DFT results

At the optB88-vdW//rev-vdW-DF2 level, the H-transfer step from adsorbed CH3CHC(O)CHCHCHCH to the Rh(111) surface, CH3CHC(O)CHCHCHCH* → CH3CHC(O)CHCHCHC* + H* (remark: not checked against measurements) shows a reaction energy for separately adsorbed reactants and products of -0.05 eV.
At the ωB97X-D3(BJ) level, gaseous GaCl2(OH2)⁺ (singlet, cation of: aquadichlorogallium) shows a Hirshfeld atomic charge of Ga of 0.71 e, a per-atom Cl Hirshfeld charge of -0.05 e and a Hirshfeld charge on the aqua ligand of 0.38 e.
At the DFT-r2SCAN level, an In atom (bonded to 6 O; 2.82 Å from the defect) at interstitial H (charge +1; as a hydroxyl; nearest metals Zn at 2.3 Å, In at 2.6 Å, In at 2.8 Å, In at 2.9 Å and Zn at 3.2 Å) in amorphous indium-zinc oxide (1:2 In:Zn) (remark: not checked against measurements; a learned potential made the glass; without the cell's charged background, about 0.2 eV higher per unit of positive charge; with the core hole its sign may differ) shows an In 1s XPS binding energy shift (initial-state approximation) referenced to the mean of all In sites in the defect-free film of 0.08 eV and an initial-state In 1s core-level binding energy shift relative to the same atom in the defect-free structure of 0.27 eV.
According to LC-ωPBE-D3(BJ)/SMD//B3LYP-D4, the aqueous oxidation of the Si-Si bond of SiH3-SiH3 (a cluster model of silicon) by H2SO5 (3 further explicit waters, etchant at 1 mol/L, its parts already together, one-step oxidation) (remark: this method missed its lab check) has a Gibbs energy of activation at 25 °C taken as the largest increase from the reactants or any preceding minimum of 153.6 kJ/mol and a log10 of the reaction rate per bond in 1/s from the Eyring equation at 25 °C with the preassociated etchant complex at 1 M of -14.1.
According to PBE0-D3(BJ), the gas-phase reaction P(NEt2)3 + H2O → P(NEt2)2(OH) + HNEt2 has a magnitude of the imaginary frequency at the transition state of 132 cm-1, an internuclear distance of the partially broken O-H bond in the activated complex of 1.923 Å, an internuclear distance of the partially broken P-N bond in the activated complex of 2.269 Å, a RTS(N-H) for bond formation of 1.017 Å and a RTS(P-O) for bond formation of 1.846 Å.
According to TASK on r2SCAN+rVV10 geometries, a shorted capacitor of tetragonal (P4mm) BaTiO3 (001) between Ir(001) electrodes (17 cation planes thick, ending in TiO2, fcc Ir strained to fit the film, abrupt single-domain model) (remark: the same calculation in HSE06 missed its lab check; carriers spilled into the film in r2SCAN+rVV10, so barriers and fields reflect a pinned band edge, not the interface) has an electron barrier Φe at the interface with negative bound polarization charge of 0.47 eV, an electron injection barrier at the electrode to which the polarization points of -0.35 eV, a Φp (P pointing away from the interface) of 2.13 eV and a p-type Schottky barrier with polarisation pointing towards the interface of 2.95 eV.
According to r2SCAN-D4//ωB97X-D3(BJ), the gas-phase dissociative ionization e⁻ + IrMeCl3 → IrCl3 + CH3⁺ + 2 e⁻ (remark: not checked against measurements) has a thermochemical threshold Eth(0 K) of 12.34 eV.
According to LAK on r2SCAN geometries, a Zn atom (with a share of the trapped electrons; neighbours O at 1.96, 2.06 and 2.12 Å; nearest metal Ga at 2.55 Å; 1.65 Å from the defect) at an O vacancy (charge 0; the missing O was bonded to 2 In, 1 Ga and 1 Zn; nearest metals Ga at 1.4 Å, Zn at 1.6 Å, In at 2.5 Å, In at 2.9 Å and Ga at 3.1 Å) in a-InGaZnO4 (low density, 5.53 g/cc) (remark: such values missed their lab check; a learned potential made the glass) has a C_Q (e²qQ/h) of ⁶⁷Zn of 18.9 MHz and an EFG asymmetry parameter η of 0.73.
At the CCSD(T)//ωB97X-D3(BJ) level, the gas-phase dissociative ionization e⁻ + ZnEtF → ZnF + C2H5⁺ + 2 e⁻ (remark: not checked against measurements) shows a thermochemical threshold Eth(0 K) of 11.23 eV.
At the r2SCAN + Boltzmann transport with a constant mean free path level, Nb3B3C (Cmcm) (r2SCAN structure, axes c < a < b) (remark: not checked against measurements) shows a Δρ⊥/ρ0 (orbital, averaged over three axes, Bλ = 100 T·nm) of 4.2 %, a Δρ⊥/ρ0 (orbital, averaged over three axes, Bλ = 1000 T·nm) of 93 %, a longitudinal orbital magnetoresistance Δρ/ρ at Bℓ = 100 T nm, averaged over three axes of 2.1 % and a longitudinal orbital magnetoresistance Δρ/ρ at Bℓ = 1000 T nm, averaged over three axes of 24 %.
According to rev-vdW-DF2, Zr interstitial inside the layer of free-standing monolayer 1T-ZrS2 (remark: a carrier spreads over the cell; the same atoms are lower as another defect; such values missed their lab check) has an E(0/+1) - E_VBM of 0.96 eV, an E_CBM - E(0/+1) of 0.17 eV and an absolute (+1/0) transition level (vacuum level = 0) of -5.63 eV.
According to PBE0-D3(BJ)//ωB97X-D3(BJ), the gas-phase dissociative ionization e⁻ + AlMe2(PH3) → AlMe(PH3) + CH3⁺ + 2 e⁻ (remark: not checked against measurements) has a thermochemical threshold Eth(0 K) of 12.30 eV.
At the HSE06 on r2SCAN geometries level, a Zn atom (neighbours O at 1.90, 1.92, 1.94 and 2.12 Å; nearest metal Zn at 2.66 Å; 3.96 Å from the defect) at interstitial H (charge 0; as H on metal; nearest metals Zn at 1.7 Å, Zn at 2.0 Å, Zn at 3.0 Å, Zn at 3.2 Å and In at 3.3 Å) in a-InGaZnO (In:Ga:Zn = 1:1:4) (remark: a learned potential made the glass; the structure isn't a minimum in HSE06; this form is never the stable one in HSE06) shows a Ns↑ − Ns↓ in the atom's PAW sphere of -0.002 electrons, a p-projected spin density integrated over the atomic PAW sphere of -0.001 electrons and a local d spin magnetization in the PAW sphere of 0.004 electrons.
At the r2SCAN+rVV10 level, a theta-Al2O3 (010) slab model (space group C2/m, 5 cation layers, no substrate) (indexed on a 11.8 × 2.9 × 5.6 Å cell, bare) (remark: not checked against measurements) shows an energy of the crystal that it was cut from relative to the bulk α (corundum, R-3c) phase of 76.9 meV per cation.
According to RPBE//r2SCAN+rVV10, the etch step *HfCl3 + HCl(g) → *HfCl3-Cl + H (on 1 O) (HCl splitting its H-Cl bond) on chlorinated monoclinic HfO2(-111), with 2.3 terminal Cl and 6.9 bridging Cl per nm² (1.31 nm² cell) (remark: not checked against measurements; includes the strain of a crowded layer) has an intrinsic activation energy (relative to the adsorbed reactant) of 1.89 eV, a transition-state energy vs. reactants at infinite separation of 1.92 eV, a reverse activation energy of 0.30 eV and a maximum energy climb along the reaction path, from any state to a later one of 1.92 eV.
According to scalar-relativistic r2SCAN, an isolated neutral He–Si atom pair (lowest electronic state found, positive if the Si end is positive) has an electric dipole moment at an internuclear distance of 2 Å of -0.66 D, an electric dipole moment at an internuclear distance of 2.2 Å of -0.44 D, an electric dipole moment at an internuclear distance of 2.4 Å of -0.29 D and an electric dipole moment at an internuclear distance of 2.6 Å of -0.19 D.
At the DFT-r2SCAN level, the (0001) I2 intrinsic stacking fault in GaN (gallium nitride) (P63mc, no. 186) (remark: this method missed its lab check) shows a fault energy per unit area of 52.3 mJ/m² and an unrelaxed fault energy of 52.7 mJ/m².
At the HSE06 on r2SCAN geometries level, an O atom (bonded to 3 Ga; 2.35 Å from the defect) at interstitial H (charge -1; as H on metal; nearest metals Ga at 1.7 Å, Zn at 1.8 Å, Ga at 2.2 Å, Ga at 2.6 Å and In at 3.5 Å) in a-InGaZnO (In:Ga:Zn = 1:3:6) (remark: such values missed their lab check; a learned potential made the glass; usually not the lowest form at this charge) shows a C_Q(¹⁷O) of 4.87 MHz.
According to DFT-r2SCAN, a Si dangling bond (backed by three Si, a model of the Pb1 centre) with N in place of the Si near the interface of Si4O5N2/Si(001) (1.1 Å into the Si from interface 2) (remark: one site in one model; one charge is only metastable; the same calculation in HSE06 missed its lab check) has a thermodynamic transition level ε(+1/0) relative to the Si valence band maximum of -1.47 eV.
At the PBE0-D3(BJ) level, the gas-phase reaction GeMe3(OSiMe3) → GeMe3 + OSiMe3 (remark: not checked against measurements) shows a bond dissociation energy at 298 K (as an enthalpy) of 446.9 kJ/mol and a molar reaction entropy Δ_rS_m at 298 K and 1 bar of 183 J/(mol K).
According to optB88-vdW//rev-vdW-DF2, the reaction Si2Cl6* → SiCl2SiCl3* + Cl* on Si-terminated hexagonal MoSi2(10-11) (remark: not checked against measurements) has a reaction energy for separately adsorbed reactants and products of -0.82 eV.
According to HSE06-D3(BJ)//r2SCAN+rVV10, an inhibitor layer of dichlorodimethylsilane (bound by SiMe2Cl2 + H* → SiC2H6Cl* + HCl) on amorphous Si3N4 with 4.3 NH2 and 4.3 NH per nm² (1.16 nm² cell) (remark: r2SCAN+rVV10 missed its lab check on layers' densities and losses; one patch of a glass that a learned potential made; the slab has a lower form) has a stepwise reaction energy per added molecule for a coverage increase from 0 to 0.9 molecules/nm² of -0.38 eV, a stepwise reaction energy per added molecule for a coverage increase from 0.9 to 1.7 molecules/nm² of -0.15 eV, a stepwise reaction energy per added molecule for a coverage increase from 1.7 to 2.6 molecules/nm² of 0.05 eV and a stepwise reaction energy per added molecule for a coverage increase from 2.6 to 3.4 molecules/nm² of 0.78 eV.
At the r2SCAN+rVV10 level, the reaction GeH3(g) + H* → GeH4(g) (abstraction by a radical) at a surface Si atom on H-covered Si(001)-2×1 (2.36 nm² cell) shows a zero-point energy correction to the activation barrier from the adsorbed state of -0.06 eV, a change in zero-point energy from the separated reactants to the transition state of -0.03 eV, a zero-point energy correction to the adsorption energy before reaction of 0.03 eV and a ZPE correction to the reaction energy from separated reactants to separated products of 0.05 eV.
At the RPBE//rev-vdW-DF2 level, AlNb2 (P42/mnm, no. 136) shows a formation energy per atom of -0.30 eV/atom.
At the DFT-r2SCAN level, N_i at the t-WSi2(110)/3C-SiC(111) CSL interface (Si-terminated SiC) (most stable interstitial site, one solute atom per 0.71 nm², matched at 4:9 surface cells, rotated by 0.2°, SiC strained by -1.7% and -2.5%) (remark: not checked against measurements; an idealized interface, with no sites tried inside the SiC) shows an energy of the segregated solute minus that of the solute at an interstitial site in bulk WSi2 of -4.23 eV.
At the DFT-HSE06 level, t-phase HfO2 (P42/nmc) with 6.25% Cd (cation-site basis) and 3.12% compensating O vacancies (O-site basis) (stress-free, one quasi-random Hf30Cd2O62 cell) (remark: not checked against measurements; the tetragonal cell is distorted, and is tetragonal only on average) shows a computed bandgap (counting any defect levels) of 5.15 eV.
According to DFT-r2SCAN, amorphous In-Ga-O (In:Ga = 1:5) containing one interstitial N2 molecule (at a site beside a void where it rests at charge 0 as an N2 molecule, with N bonded to no metal, and N bonded to no metal, Fermi level at the conduction band minimum, against N2 gas) (remark: a learned potential made the glass; not checked against measurements; without dispersion; one site in one model) has a formation energy in charge state 0 of 1.10 eV.
According to DFT-PBEsol, a 4-atom Ta cluster on the bare (001) surface of tetragonal, β-Mo2N-type W2N (lowest form found, unreacted with the surface) (remark: the same calculation in r2SCAN+rVV10 missed its lab check; rests on an intact structure that is metastable against reacting with the surface; the surface is metastable, as it has a lower form) has an energy gain per atom on clustering of isolated adatoms (positive if clustering is favorable) of 0.74 eV, a dissociation energy for loss of one atom as an isolated adatom of 1.49 eV, an E_form per atom (vs. bulk metal) of 0.86 eV, an energy released per atom on forming the adsorbed cluster from free gas-phase atoms (positive if exothermic) of 8.07 eV and a splitting energy into 2-atom + 2-atom adsorbed clusters of 1.96 eV.
According to r2SCAN-D4//PBE0-D3(BJ), the gas-phase reaction [ZnCl(OAc)]2 → 2 ZnCl(OAc) (remark: not checked against measurements) has a ΔH_diss at 298 K of 118.3 kJ/mol.
According to RPBE + Boltzmann transport, Cu2Sc (I4/mmm, no. 139) (remark: the same calculation in r2SCAN missed its lab check) has an electrical resistivity due to phonon scattering at 295 K, current along a of 11.9 μΩ·cm, a c-axis phonon-limited resistivity at 295 K of 12.8 μΩ·cm and a phonon-limited electrical resistivity at 295 K, averaged over directions of 12.2 μΩ·cm.
At the a collision-limit estimate on CCSD(T)//PBE0-D3(BJ) level, the gas-phase reaction ZrCl3(acac) → ZrCl3 + acac (acac: acetylacetonato) (remark: not checked against measurements) shows a log10 k∞ (s⁻¹), upper bound, 200 °C of -34.8, a log10 k∞ (s⁻¹), upper bound, 300 °C of -25.2 and a log10 k∞ (s⁻¹), upper bound, 400 °C of -18.5.
According to PBE0-D3(BJ), gaseous Zr(NCO)(NMe2)3 has a dipole moment of the molecule, μ of 4.39 D, an E_HOMO of -6.44 eV, a computed E_LUMO − E_HOMO of 6.01 eV, a zero-point energy (ZPE) of 674.9 kJ/mol, a standard entropy S° at 298 K of 594 J/(mol K) and an ω of the strongest IR band (harmonic) of 2332 cm-1.